Simulation summary

Formula, Space group, Case, Theory, Remark, Result
Li4Be2GeSi, P-6m2, -, DFT-PBEsol, -, ω_log 38.5 meV; electron–phonon coupling constant times mean square phonon energy 541 meV²
Ca(BF4)F, C2/c, -, "r2SCAN, of the electrons alone, at long wavelengths", -, birefringence δ 0.038; index of refraction 1.344
HfReSi, P-62m, -, r2SCAN+rVV10, -, "transport spin polarisation P_t (negative for minority spin) 0.0 %; Fermi velocity (RMS average) 4.00 10⁵ m/s; minimum plasma frequency over all directions 1.81 eV; ρλ 36.4 10⁻¹⁶ Ω m²; resistivity × electron MFP, best axis 20.0 10⁻¹⁶ Ω m²; resistivity × electron MFP, worst axis 61.5 10⁻¹⁶ Ω m²"
LiBiS2, Fd-3m, -, r2SCAN+D4, -, mass per unit volume 5.46 g/cm³; formation energy with respect to competing phases -5 meV atom⁻¹
SrSiH, Cmcm, -, r2SCAN+rVV10, -, magnetic moment 0.0 μB/atom
fcc palladium hydride, -, -, DFT (r2SCAN), -, mass per unit volume 10.28 g/cm³; formation energy with respect to competing phases 51 meV atom⁻¹; N(E_F) 0.23 per eV per atom
ScAl3O6, P1, -, DFT (r2SCAN), -, static dielectric constant ε_0 6
KLiSe, P6_3/mmc, -, r2SCAN+rVV10, without LO-TO splitting, highest-frequency Γ mode without LO–TO splitting 363 1/cm
half-Heusler LaPdBi, -, -, DFT (r2SCAN), -, mass per unit volume 9.09 g/cm³; formation energy with respect to competing phases -95 meV atom⁻¹; atomization energy per atom 4.54 eV per atom
TlP (thallium phosphide), P6_3mc, -, hybrid DFT (HSE06), -, formation energy 0.2 eV per atom
WS3 (tungsten trisulfide), P2_1/m, -, r2SCAN+rVV10, -, average volume per atom 20 Å^3/atom
PbGe2S3, Cmc2_1, -, vdW-DF3-opt2, -, average volume per atom 23 Å^3/atom
HBO2 (metaboric acid), Pc, -, DFT (r2SCAN), -, calculated bandgap energy 7.3 eV
RbIBr2 (rubidium dibromoiodide), R-3m, -, rev-vdW-DF2, -, average volume per atom 37 Å^3/atom
TlScSe2, P-3m1, -, r2SCAN+rVV10, -, mass per unit volume 6.51 g/cm³; atomization energy per atom 4.42 eV per atom
NiAuCrS3, P3m1, -, r2SCANh, -, "electronic band gap (r2SCANh hybrid meta-GGA) 1.81 eV; E_g,dir − E_g (r2SCANh) 0.04 eV"
NiRhZn2, Fm-3m, -, DFT (r2SCAN), -, magnetic moment 0.0 μB/atom
SrMgIn2O5, Cmcm, -, DFT (r2SCAN), -, mass per unit volume 6.16 g/cm³; formation energy with respect to competing phases 56 meV atom⁻¹; atomization energy per atom 4.85 eV per atom
ReZn6, Fm-3m, -, anisotropic Eliashberg theory in PBEsol, -, superconducting transition temperature from anisotropic Eliashberg theory 0.0 K
Mo4PdP5, P6_3/mmc, -, "PBEsol, Reuss's bound at 300 K", -, "B_R (300 K, PBEsol) 209.2 GPa"
Rb3BrF2, P-3m1, -, DFT (r2SCAN), -, magnetic moment 0.0 μB/atom
Na6HgC48, P-3m1, -, DFT (r2SCAN), -, calculated bandgap energy 0.0 eV
RbNdO2, R-3m, -, DFT (r2SCAN), 4f moments left out, magnetic moment 0.0 μB/atom
Rb2(N3)Br, I4/mmm, -, DFT (r2SCAN), -, magnetic moment 0.0 μB/atom
MgHf4C3, R-3m, -, DFT (r2SCAN), -, magnetic moment 0.0 μB/atom
NaCuSb, F-43m, -, DFT (r2SCAN), -, average volume per atom 21 Å^3/atom
Ba3Pb5S8, R3m, "gap: own, wavelength: 589, thickness: 500", r2SCAN+rVV10 with independent particles and r2SCAN+rVV10's gap, -, polarization anisotropy of the absorption onset 0.15 eV; absorption coefficient at 589 nm 3.15 per μm; photovoltaic efficiency limit for an absorber thickness of 500 nm 23.8 %; ion-clamped dielectric constant within the independent-particle approximation (IPA) 8.21
MnPdAs, P-62m, -, DFT (r2SCAN), -, formation energy -0.4 eV per atom
Zr2Ti3Tc2Zn, P4/mmm, -, DFT (r2SCAN), -, magnetic moment 0.0 μB/atom
Y2Au2Tl, P4/mbm, -, DFT (r2SCAN), -, mass per unit volume 10.87 g/cm³; formation energy with respect to competing phases -36 meV atom⁻¹; atomization energy per atom 4.26 eV per atom; N(E_F) 0.60 per eV per atom
MgHBr, R-3m, -, DFT (r2SCAN), -, average volume per atom 19 Å^3/atom
gamma-titanium aluminide, -, -, DFT (r2SCAN), the magnetic order is undecided, magnetic moment 0.0 μB/atom